Simulation summary

When the (110) surface of CdIn2GeAs4 (I-42m) (ending in As over 2 In, from the bulk band edges) is calculated with r²SCAN+rVV10, the ionization energy is 5.0 eV.
We ran DFT-HSE06 on the (001) surface of gadolinium oxybromide (GdOBr) (P4/nmm, tetragonal) (outermost layer Br, subsurface Gd, from the bulk band edges) and found that its ionization energy is 7.8 eV.
When the (101) surface of Ta2Co2AlSb (I-42d) (ending in half a plane of Co over TaSb, Co and TaAl, from the bulk band edges) is calculated with DFT-r2SCAN, the ionization energy is 4.6 eV.
We ran r²SCAN+rVV10 on Te2SO7(010) (Pmn2_1, orthorhombic) (outermost layer O, subsurface S (out of SO2), 2 O (out of SO2), O and 2 Te, from the bulk band edges) and found that its ionization energy is 8.8 eV.
We ran DFT-HSE06 on the (010) surface of GaAl4Sb5 (Imm2) (ending in GaSb over AlSb, from the bulk band edges) and found that its ionization energy is 5.1 eV.
We ran DFT-r2SCAN on Sr4RhTaO8(021) (Cmmm, orthorhombic) (outermost layer a half-occupied layer of Rh, subsurface O, from the bulk band edges) and found that its ionization energy is 3.8 eV.
When Cd2Zn2TeSe3(11-1) (C2, monoclinic) (outermost layer Te, subsurface CdZn, from the bulk band edges) is calculated with DFT-HSE06, the ionization energy is 6.1 eV.
When Ba2LaMoO6(31-1) (C2/m, monoclinic) (outermost layer O, subsurface O and O, from the bulk band edges) is calculated with r²SCAN+U, the ionization energy is 3.9 eV.
When the (010) surface of K3Ta2AsS11 (Cc) (ending in S over 2 K, from the bulk band edges) is calculated with DFT-HSE06, the ionization energy is 5.4 eV.
We ran DFT-HSE06 on the (111) surface of Cs2TaCl6 (Fm-3m) (ending in Cs over 3 Cl, from the bulk band edges) and found that its ionization energy is 4.5 eV.
When AgGaTeSe(010) (Cc, monoclinic) (outermost layer AgTe, subsurface GaSe, from the bulk band edges) is calculated with r²SCAN+rVV10, the ionization energy is 5.3 eV.
We ran DFT-HSE06 on HgZn3Te4(010) (Pmn2_1, orthorhombic) (outermost layer Zn2Te2, subsurface Te, from the bulk band edges) and found that its ionization energy is 5.5 eV.